DFT results

* amorphous InGaZnO₄, O atom (bonded to 2 Ga and 1 Zn at 1.80 to 1.92 Å), defect-free, melt-quenched sample 1: LAK on r2SCAN geometries (remark: such values missed their lab check; a learned potential made the glass) oxygen-17 quadrupolar coupling C_Q 3.44 MHz